Simulation summary

Compound  Space group  Theory  Hole DOS effective mass (G0W0) [mₑ]
tetragonal ordered LiSn₀.₅Ge₀.₅S₂  I-42m  G0W0@r2SCAN, with spin-orbit coupling where it matters, at 300 K  1.45